Calculated properties

clean Al(111) surface, surface Al atom (bonded to 9 Al, and to Cl of the adsorbate; 0.2 Å above the adsorbate-free surface's top heavy atom) beside the adsorbed product of the step SiH2Cl* → SiH2* + Cl* (earlier: SiH2Cl2 dissociates at its bond to Cl), 0.91 nm⁻² coverage
functional: PBEsol ΔSCF on r²SCAN+rVV10 geometries
remark: its lab check passed, but had no case like this; the product may have lower forms
Al 2p3/2 core-level binding energy (CLBE, Fermi-level reference, aligned to one measured peak): 73.02 eV
XPS chemical shift of Al 2p3/2 from the substrate component: 0.38 eV